Calculated properties

According to r²SCAN + spin-orbit coupling + Boltzmann transport with a constant mean free path, yttrium rhodium silicide (Y<sub>4</sub>Rh<sub>9</sub>Si<sub>5</sub>) (space group R-3m, rhombohedral) (after r2SCAN structural relaxation) (remark: the same calculation in r2SCAN missed its lab check; so anisotropic that a polycrystal's value can lie far from the mean) has an apparent charge-carrier density from the modulus of the mean Hall constant at 295 K of 1.24 ×10²² cm⁻³ and a Hall mobility per nm of mean free path at 295 K of 2.47 cm²/(V s).
According to rev-vdW-DF2, the band of the rock of CH3 bonded to C (mixed with the C-C stretch of CH3 bonded to C; rock of CH3 bonded to N; the lower in wavenumber of 2 such; 2 modes per cell) at the reacting site after the step O-H* + O-Hf(NEtMe)3* → (O)2Hf(NEtMe)2* + HNEtMe (earlier: Hf(NEtMe)4 binds at O-H and loses NEtMe as HNEtMe) on amorphous SiO<sub>2</sub> slab bearing 4.1 OH per square nanometer of surface (1.5 nm² surface cell) (remark: such values missed their lab check in r2SCAN+rVV10; one small patch, and a learned potential made the glass; the product may have lower forms) has a mean harmonic wavenumber weighted by IR intensity of 876 cm^-1.
At the transition-state theory on optB88-vdW//r²SCAN+rVV10 level, MoF6 adsorbed on a full inhibitor layer of ethanol (bound by EtOH → C2H5O* + ½ H2; 6.7 per nm²) on bare TiN(100) (1.78 nm² cell) (remark: not checked against measurements; each molecule is taken to wait as the bound ion; it binds more strongly between the inhibitors; its electronic state is in doubt; the adsorbed precursor is ionized, so this holds only at about one per cell; with estimated vibrations) shows an Arrhenius desorption activation energy of the intact molecule at 400 °C of 1.37 eV, a common logarithm of k<sub>des</sub> in s⁻¹ for the molecularly adsorbed species leaving intact at 250 °C of 2.1, a common logarithm of k<sub>des</sub> in s⁻¹ for the molecularly adsorbed species leaving intact at 400 °C of 5.1 and a common logarithm of k<sub>des</sub> in s⁻¹ for the molecularly adsorbed species leaving intact at 550 °C of 6.9.
According to PBE0-D3(BJ)//ωB97X-D3(BJ), the gas-phase dissociation MoOCl2 → MoCl2 + O (remark: not checked against measurements) has a BDE at 0 K of 6.44 eV.
At the HSE level, Co<sub>i</sub> in monoclinic HfO<sub>2</sub> (charge +2, spin 1/2, about Ci symmetry, nucleus: O with 4 Hf at 2.16 to 2.27 Å, 2.61 Å from the atom with the most spin, mean of 2 alike) shows an isotropic ¹⁷O hyperfine constant A<sub>iso</sub> of -15.9 MHz, a uniaxial hyperfine constant b of the oxygen-17 nucleus (A∥ = a + 2b) of -4.26 MHz, a ¹⁷O quadrupolar coupling constant C<sub>Q</sub> of 1.21 MHz, an asymmetry of the EFG tensor of 0.78, a spin density integrated over the atom's Voronoi cell of 0.024 electrons and a s contribution to the site's PAW-sphere spin magnetisation of 0.002 electrons.
According to r²SCAN, Cu<sub>Ga</sub> in hexagonal GaN (overall spin moment 2 μB when the defect charge is 0, 1 μB when it is -1) (remark: such values missed their lab check) has an emission FWHM at 0 K for hole capture in charge state -1 of 0.33 eV.
At the HSE level, a-HfO<sub>2</sub>/a-InGa<sub>3</sub>Zn<sub>2</sub>O<sub>8</sub> interface with a nearby oxygen vacancy (4.4 Å from interface 1 in a-HfO<sub>2</sub>, coordinated by 3 Hf) (remark: one site in one model; this method missed its lab check) shows an isotropic part of the 177Hf hyperfine tensor at the atom with the largest spin, charge state +1 of 146.8 MHz.
According to ωB97M-V/SMD//B3LYP-D4, the second transition state in the aqueous cleavage of the Si-O bond of Si(OH)2-O in the ring Si(OH)2O(Si(OH)2O) (a cluster model of strained SiO2) by acid hydrolysis with H3O⁺ (3 further explicit waters, etchant at 1 mol/L, associative path; at this point: Si-O breaks and 2 H transfers) (remark: the vibrations don't confirm a saddle) has a Wiberg index of the scissile Si–O bond to the leaving group of 0.47, an IAO partial charge of the central Si of 1.89 e and a partial charge on the leaving oxygen from intrinsic atomic orbital analysis of -0.98 e.
According to GGA-PBEsol, aluminum-doped Hf<sub>0.5</sub>Zr<sub>0.5</sub>O<sub>2</sub> in the polar Pca2_1 phase, Al on 6.25% of cation sites with compensating V_O on 1.56% of O sites (film constrained in plane to the (111) net of the polar phase, biaxially strained by +3%, own lowest-energy orientation, alloy modeled by one Hf<sub>15</sub>Zr<sub>15</sub>Al<sub>2</sub>O<sub>63</sub> SQS) (remark: not checked against measurements; the best-oriented polar phase is strongly distorted) has an energy difference with respect to the film in the monoclinic phase of 39.0 meV per formula unit.
According to PBE0-D3(BJ), the gas-phase reaction SiH3(NSi2H6) + HF → SiH3F + disilazane (NSi2H6: disilylamido) (remark: not checked against measurements; the barrier from the reactants' complex may be much higher) has a one-step enthalpic barrier at 298 K, measured from the isolated reactants of 51.6 kJ mol⁻¹ and an activation entropy ΔS‡ at 298 K and 1 bar, elementary step, referenced to the isolated reactants of -141 J/(mol K).
According to r²SCAN ΔSCF on HSE06 geometries, a Si atom (bonded to 4 C at 1.78 to 1.90 Å; bonded to the added C; 5.1 Å into the 4H-SiC from the interface) at interstitial C (charge 0; spin moment 2 μB; 6.4 Å into the 4H-SiC from the interface) in a stack of SiO<sub>2</sub> on (11-20) 4H-SiC (remark: atoms' shifts narrowly missed their lab check; one small model of the interface; the mean of any spin-split line; the frozen core made Si's shifts 12% too large in test molecules) has a Si 2p binding energy shift with respect to the same atom without the defect of -0.37 eV.
At the r²SCAN-D4/SMD//B3LYP-D4 level, Si–O bond cleavage in Si(OH)<sub>3</sub>-OSiH<sub>3</sub> (a cluster model of SiO<sub>2</sub>) by HF in aqueous solution (associative pathway, 2 additional explicit waters, etchant concentration 1 mol/L) (remark: this method missed its lab check; the change with temperature is unreliable) shows a log10 of the reaction rate per bond in 1/s from the Eyring equation at 80 °C with 1 M etchant of 3.5.
At the HSE level, the Sb<sub>Si</sub>–V<sub>Si</sub> pair in Si-I (spin-1/2 center with charge 0, near-Cs symmetry) (remark: the ground state is unsure) shows a summed spin population Σρ(Sb) of 0.02 electrons and a summed spin population Σρ(Si) of 0.98 electrons.
According to PBEsol ΔSCF on r²SCAN geometries, Sn<sub>C</sub> in cubic diamond (C) (charge 0, atom: C with 3 C at 1.50 Å and 1 Sn at 1.88 Å, 1.9 Å from the defect) (remark: such values missed their lab check) has a C 1s core-level shift (CLS) referenced to the ideal bulk crystal of -1.40 eV.
At the ωB97M-V/C-PCM//B3LYP-D4 level, the aqueous cleavage of the Si-O bond of SiH3-OSiH3 (a cluster model of hydrogen silsesquioxane) by acid hydrolysis with H3O⁺ (associative pathway, 3 additional explicit waters, etchant concentration 1 mol/L) (remark: this method missed its lab check; no saddle was found, so a constrained structure stands in for it; in ωB97M-V/SMD it lies below a neighboring minimum, so is no barrier from that side; probably too high, as the hydronium must stay beside the bond) shows a G(TS1) − G(separated reactants) for Si–O formation at 25 °C of 82.3 kJ mol⁻¹.
According to transition-state theory on PBE0-D3(BJ) on r²SCAN+rVV10 geometries, one N2 molecule in hydrogenated amorphous silicon carbonitride (SiCN:H) with 21% H (modelled as Si46N32C26H28) (remark: not checked against measurements; the glass is a bond-switching model; for the intact gas, which may also react with the glass; may be too low, as a cell with no path isn't counted; uncertain by an order of magnitude or more; a real film may be far more permeable; in some cells the gas only turns or shifts at the saddle, or the gas is partly an ion, which semilocal DFT favours, or the top is approximate, as no saddle converged) has a log₁₀[P/(mol m⁻¹ s⁻¹ Pa⁻¹)] for the dilute gas at 25 °C, 4-cell median of -48.4, a log₁₀[P/(mol m⁻¹ s⁻¹ Pa⁻¹)] for the dilute gas at 200 °C, 4-cell median of -36.2 and a log₁₀[P/(mol m⁻¹ s⁻¹ Pa⁻¹)] for the dilute gas at 400 °C, 4-cell median of -30.0.
According to PBE0-D3(BJ), the gas-phase reaction SiH2F2 → SiHF2 + H has a bond dissociation enthalpy, ΔH_298 of 380.8 kJ mol⁻¹ and a molar reaction entropy Δ_rS_m at 298 K and 1 bar of 124 J/(mol K).
According to HSE06 on r²SCAN geometries, an O atom (bonded to 4 In at 2.09 to 2.23 Å) in amorphous In2O3 (defect-free, quenched sample 3) (remark: such values missed their lab check; a learned potential made the glass) has an oxygen-17 quadrupolar coupling C_Q of -1.75 MHz.
According to r²SCAN with HSE06 band edges + a hydrogenic model with r²SCAN's band mass, B<sub>Si</sub> in GeSi<sub>3</sub> (space group P-4m2, tetragonal) (at the 1c lattice site of an ordered alloy, surrounded by 4 silicon atoms averaging 2.36 Å from the site) (remark: this method missed its lab check) has a (-/0) thermodynamic transition level above the valence band edge of 0.03 eV and a (-/0) thermodynamic transition level below the conduction band edge of 0.90 eV.
At the B2GP-PLYP-D3(BJ)//ωB97X-D3(BJ) level, the gas-phase dissociative ionization e⁻ + NiCpH → NiH⁺ + Cp + 2 e⁻ (remark: not checked against measurements) shows a thermochemical reaction threshold ΔE(0 K) of 11.27 eV.
At the rev-vdW-DF2 level, an ordered monolayer of the sulfonic acid C8H18O3S (R-SO3H → RSO3* + H*, R = octyl, H* on a surface anion) on bare (-111)-oriented monoclinic ZrO<sub>2</sub> surface (grafting density 2.25 molecules/nm², 1 per simulation cell) shows a number of gauche defects in the tails of 0 per cell, an average number of molecule–surface bonds of 2 per molecule and an average O(molecule)–Zr(surface) bond distance of 2.25 Å.
According to r²SCAN, interstitial Si in beta-Si3N4 (space group P63/m) (net spin 1 μB at charge +3 and 0 μB at charge +2, in a metastable form at charge +2) (remark: one charge would lose its carrier to a band; this method missed its lab check) has a (2+/3+) thermodynamic transition level above the valence band edge of -0.22 eV and a (2+/3+) thermodynamic transition level below the conduction band edge of 5.21 eV.
At the optB88-vdW//r²SCAN+rVV10 level, (cyclopentadienyl)tris(dimethylamido)zirconium adsorbed on clean W(110) (surface cell area 1.13 nm²) (remark: not checked against measurements; crowded by its periodic images; the adsorbed molecule has a nearly broken bond) shows an adsorption energy of the intact molecule, negative when bound of -3.39 eV.
According to rev-vdW-DF2, adsorbed cyclo-CH(CH<sub>2</sub>CH<sub>3</sub>)CH<sub>2</sub>CH<sub>2</sub>CH<sub>2</sub>CH<sub>2</sub>CH<sub>2</sub> on the (321) surface of molybdenum has a shortest C-Mo distance (adsorbate C, surface Mo) of 2.69 Å, a shortest H-Mo distance (adsorbate H, surface Mo) of 2.14 Å and a largest C-C bond length inside the adsorbate of 1.54 Å.